Computed values

1. θ-Al2O3 (C2/m, #12), (V_O + Si_Al) complex, charge +1, at a 3-fold site of O, C1 symmetry: PBEsol at r²SCAN's lattice average Si–O bond length over 3 bonds to the defect Si 1.709 Å